Computed values

Task: estimate the r2SCAN on HSE06 geometries result for a C substitutional on O in monoclinic hafnium(IV) oxide (charge +1, spin 1/2, on the O site with 3 Hf at a mean 2.08 Å, about C1 symmetry, nucleus: Hf with 7 O at 2.05 to 2.24 Å, 3.03 Å from the atom with the most spin) (remark: the isotropic part lacks core polarization).
Answer: Hf-177 isotropic HFCC 8.17 MHz and axial hyperfine constant b of hafnium-177 with A∥ = a + 2b 0.89 MHz